LDA run on RuMoN2 (P4/mmm) finished: density of electronic states g(E) within roughly 0.2 eV on either side of the Fermi level = 0.836 states/eV per atom, mean carrier speed at the Fermi energy = 3.447 10⁵ m/s
LDA run on In2SeS, isolated sheet (remark: doubtful) finished: electron affinity = 4.69 eV
PBE run on Cd5S4Se (R3m) finished: harmonic average of the effective mass of holes over crystal directions = 0.344 m0
WC run on MnCoPdNi (Pmm2), -2% biaxial strain in the (001) plane finished: density of electronic states g(E) within roughly 0.2 eV on either side of the Fermi level = 0.811 states/eV per atom, mean carrier speed at the Fermi energy = 2.729 10⁵ m/s, spin polarization P close to the Fermi level = -47.26 %, maximum site-projected spin moment = 3.322 Bohr magnetons
PBEsol run on Na2KCrF6 (Fm-3m) finished: mean atomic volume = 16.0 A^3/atom
r2SCAN run on BaSrHfZrO6 (P2/m) finished: mean atomic volume = 14.3 A^3/atom
PBEsol run on Ta3NbCo8 (R3m), +3% biaxial strain parallel to (0001) finished: density of electronic states g(E) within roughly 0.4 eV on either side of the Fermi level = 1.545 states/eV per atom, spin polarization P close to the Fermi level = -14.58 %, maximum site-projected spin moment = 0.701 Bohr magnetons
PET-OMat-S (machine-learned potential) run on Co4Ag (C2) (remark: without LO-TO splitting) finished: highest-frequency Γ mode without LO–TO splitting = 275 1/cm
LDA run on HfMoO5 (Cm), Cm ordered phase, 71% dissimilar pairs (remark: doubtful: it includes the strain energy of another functional's geometry) finished: ΔE relative to the Pm configuration = -29.48 meV per atom
LDA run on Mo (Im-3m) finished: density of electronic states g(E) within roughly 0.2 eV on either side of the Fermi level = 0.614 states/eV per atom, mean carrier speed at the Fermi energy = 8.197 10⁵ m/s
SCAN run on YScN2 (P4/mmm) finished: calculated band-gap energy = 0.43 eV
HSE06@PBE run on CdZnW2O8 (P2) finished: calculated band-gap energy = 4.72 eV